1. willemite-type Zn$_{2}$GeO$_{4}$: r2SCAN+rVV10 heat of formation -1.76 eV/atom
2. LuSnF7 (space group P21/c): a fit to the RPA's screening (on r2SCAN's bands) screening wave vector 1.40 Å⁻¹
3. KRe$_{8}$Te$_{8}$Se$_{8}$Cl$_{31}$ (space group P1): HSE06+D3 heat of formation -0.70 eV/atom
4. CaTi$_{2}$Ta$_{4}$N$_{10}$ (space group Cm): r²SCAN heat of formation -1.42 eV/atom
5. 4H-SiC: G0W0@r2SCAN calculated minimum direct band gap (G0W0+SOC) 4.71 eV, calculated G0W0+SOC direct–fundamental gap difference 1.24 eV
6. Ba$_{2}$Zn (space group I4/mmm): GGA-PBEsol mean atomic volume 40.2 Å³ per atom
7. Ta$_{2}$Si$_{2}$C$_{5}$ (space group P$\bar{3}$m1): r²SCAN heat of formation -0.09 eV/atom
8. Ag$_{3}$PTe$_{4}$ (space group Pmn2$_{1}$): HSE calculated direct gap E$_{g}$^dir 0.64 eV
9. Sr$_{3}$SnNb$_{8}$O$_{24}$ (space group P1): r²SCAN modulus of rigidity (G) 58 GPa, Young modulus 147 GPa
10. Ti$_{6}$TlB$_{11}$ (space group R$\bar{3}$m): r²SCAN mean atomic volume 9.6 Å³ per atom
11. MgZr$_{3}$N (space group Pm$\bar{3}$m): r²SCAN modulus of rigidity (G) 70 GPa, Young modulus 179 GPa
12. Tl$_{2}$Zr$_{6}$N$_{5}$ (space group R$\bar{3}$m): r²SCAN calculated bandgap 0.00 eV